First-principles data

Hf₄RuAl [No. 97] by mBEEF → formation energy from the elements -0.33 eV/atom
LiMoOsAl [No. 216], -1.2% biaxial strain in the (001) plane by r²SCAN (remark: without LO-TO splitting) → highest phonon wavenumber at q = 0 (without LO–TO splitting) 482 cm⁻¹